We ran G0W0 with spin-orbit coupling on orthorhombic Ga$_{2}$Al$_{2}$GeSb$_{2}$Te in P222 and found that its calculated band gap is 1.23 eV. We ran DFT (r2SCAN) on orthorhombic Cu$_{3}$InGa$_{7}$AlAs$_{6}$S$_{6}$ in Pmm2 and found that its binding energy of a hydrogen-like donor is 10.0 meV, its orbital radius of a hydrogen-like donor is 60.1 Å and its static permittivity that screens a point charge is 11.9. We ran hybrid DFT (HSE06) on monoclinic zinc metagermanate in C2/c and found that its complexity factor of the electrons in HSE06 is 1, its electron mass in HSE06, in the lightest direction is 0.29 mₑ, its electron mass in HSE06, in the heaviest direction is 0.33 mₑ, its least vertical distance from the electrons' band to the next, near its edge, in HSE06 is 2.99 eV, its assured complexity factor of the electrons in HSE06 is 1 and its assured density-of-states mass of the electrons in HSE06 is 0.31 mₑ. When MgZrS2 in P63/mmc is calculated with DD-RSH-CAM with spin-orbit coupling, the calculated band gap is 0.69 eV.